{"formula": "orthorhombic GeTeSe4", "sg": "Cmmm", "case": "at 1.5 GPa", "xc": "DFT-PBEsol", "electronic DOS in a window of about ±0.2 eV centered on the Fermi energy [states/eV per atom]": 0.585}